formula; space group; system; lab value; functional; remark; result
Lu3TiH8; Pm-3m, no. 221; -; -; PBE; doubtful; excess enthalpy over a mechanical mixture of Fm-3m LuH2 and Fm-3m TiH2 17.87 meV atom⁻¹
NaAgBr2; P4/mmm; -; -; HSE06@PBE; -; computed VBM–CBM gap 2.26 eV
Mg2Ag2BiSb; P-4m2, no. 115; -; -; PBEsol; -; volume 23.4 A^3/atom
GaSb; -; -; band gap 0.7 eV (ZnS type, 298 K); PBEsol; doubtful: the gap is so narrow that the bands may be crossed or inverted; computed lowest direct band-gap energy E_dir 0.016 eV
BeTe; F-43m, no. 216; at 4 GPa; BeTe (zinc blende, F-43m) at ambient pressure: band gap 2.8 eV (300 K, indirect, optical reflection); HSE06; -; computed VBM–CBM gap 2.45 eV
BaSb2O6; P-31m, no. 162; keeping the SrSb2O6 lattice; -; GLLB-SC; -; computed lowest direct band-gap energy E_dir 5.687 eV
ZrCu; P4/nmm, no. 129; -; -; LDA; -; "near-Fermi-level density of states (DOS, window half-width ≈ 0.2 eV) 0.576 states/eV per atom; ⟨vF⟩ 5.063 10⁵ m/s"
rock-salt CaO; Fm-3m; -; shear modulus 81.12 GPa (rock salt, single crystal, 298 K, Hill average from single-crystal constants, ultrasonic pulse), Young's modulus 181 GPa (polycrystal, 273 K), C11 224 GPa (cubic), C12 62 GPa (200 K), C44 83 GPa; PBE; -; "G_VRH 75.20 GPa; modulus of elasticity (Hill average) 182.4 GPa; second-order elastic constant C11 204.0 GPa; second-order elastic constant C12 56.63 GPa; second-order elastic constant C44 76.22 GPa"
Ga2NP; Pmc21, no. 26; -; -; WC; doubtful: the gap is so narrow that the bands may be crossed or inverted; computed VBM–CBM gap 0.11 eV
TiWAl6; P4/mmm, no. 123; -; -; SevenNet-l3i5 (machine-learned potential); -; "G_VRH 35.65 GPa; modulus of elasticity (Hill average) 97.96 GPa; second-order elastic constant C11 169.1 GPa; second-order elastic constant C12 154.3 GPa; second-order elastic constant C13 87.44 GPa; second-order elastic constant C33 178.5 GPa"
ordered Zn0.25Cd0.75O; Pm-3m, no. 221; -; -; PBEsol; -; Debye temperature from elastic constants 371.5 K
Ga2YN3; P3m1, no. 156; -; -; PBEsol; -; "lowest optical phonon frequency at Γ (imaginary shown as negative) 62.08 cm^-1; mean high-frequency relative permittivity 7.232; long-wavelength index of refraction (isotropic average) 2.689"